Simulation summary

Formula & Symmetry & System & Method & Remark & ΔE$_{sub}$ [eV] \\
\hline
Mg$_{3}$Zn$_{3}$S$_{2}$Te$_{4}$ & P1, #1 & Cu on the Mg site (next to 2 S and 2 Te), 1 out of 9 & PET-OMat-S (machine-learned potential) & - & 2.11 \\
NaCd4As3 & R-3m & Ga substituting for Cd (4-fold site), 1 in 16 & r2SCAN+D3(BJ) & - & 0.39 \\
D022 NbPd3 & I4/mmm & Sn substituting for Pd (site 1 of 2), 1 in 27 & r2SCAN+SOC & - & 0.23 \\
CdHg3ZnTe5 & R3m & Se substituting for Te (site 4 of 5), 1 in 20 & SG4 & doubtful: it includes the strain energy of another functional's geometry & -0.13 \\
MnPd$_{9}$Au$_{2}$ & P4/mmm, #123 & Ni on the Au site, 1 out of 8 & PBEsol & - & 0.53 \\
Ga$_{3}$AlAsSb$_{3}$ & Pmm2, #25 & Si on the Ga site (next to 4 Sb), 1 out of 12 & PET-MAD-S 1.6+D3(BJ) (machine-learned potential) & - & 0.85 \\
AgH$_{4}$WNS$_{4}$ & I-4, #82 & Se on the N site, 1 out of 4 & HSE06+D3(BJ) & doubtful: it includes the strain energy of another functional's geometry & 3.62 \\
ZrSe$_{2}$ & P4/nmm, #129 & As on the Se site (8-fold site), 1 out of 16 & HSE06 & - & 1.27 \\
Zn$_{3}$In$_{2}$Se$_{6}$ & R3, #146 & Pb on the In site (site 2 of 2), 1 out of 6 & LDA & doubtful: it includes the strain energy of another functional's geometry & 1.28 \\
Sc$_{2}$GaAl$_{3}$N$_{6}$ & P4mm, #99 & Co on the Al site (site 3 of 3), 1 out of 12 & AM05 & doubtful: it includes the strain energy of another functional's geometry & 3.26 \\
Ta2Nb2MoP5 & P-6m2 & Bi substituting for Ta, 1 in 6 & r2SCAN & - & 5.80 \\
Cd2SnO4 & Pbam & Si substituting for Cd, 1 in 8 & HSE06 & doubtful: it includes the strain energy of another functional's geometry & 0.07 \\